Calculations on Al on Ti's site in amorphous Ti42Si8N50 (mean over sites) with PBEsol on r2SCAN geometries (remark: not checked against measurements; a learned potential made the glass) yield a formation energy of the substitutional atom, bulk Al and Ti references of 1.25 eV.
With rev-vdW-DF2, we obtain for the band of the in-plane vibration of H bonded to three Ru (the lower in wavenumber of 2 such; one mode per cell) at the reacting site before the step OMe* + H* → MeOH (earlier: MeOH dissociates at a bond to H) on clean Ru(0001) surface (1.0 nm² supercell) (remark: not checked against measurements) an integrated IR absorption intensity per cell, polarised along the surface normal of 0.0 km/mol.
Calculations on lattice diffusion of N in Rh with RPBE (remark: the same calculation in r2SCAN missed its lab check) yield an energy of substitutional N above the most favourable N configuration there of 1.31 eV and an energy difference between interstitial N and the most stable state of N there of 0.00 eV.
Calculations on an O atom (in HMoO3; bonded to H and Mo; accepting an H bond from O, donating an H bond to O) of the adsorbed product of the step O-MoO2Cl* + H2O → O-MoO2(OH)* + HCl (earlier: MoO2Cl2 binds at O-H and loses Cl as HCl) on amorphous InGaZnO4 surface at a coverage of 6.9 OH per nm² (surface concentration Γ = 0.86 nm⁻²) with r2SCAN ΔSCF on r2SCAN+rVV10 geometries (remark: not checked against measurements; one small patch, and a learned potential made the glass; the surface is metastable, as it has a lower form; the product may have lower forms) yield an O 1s binding energy minus that of O bonded to Mo in gaseous MoO2Cl2 of -1.92 eV, an initial-state contribution to the oxygen 1s chemical shift from oxygen bonded to molybdenum in MoO2Cl2 vapour of -1.26 eV and a final-state component ΔE_final of the O 1s shift from O bonded to Mo in MoO2Cl2 gas of -0.66 eV.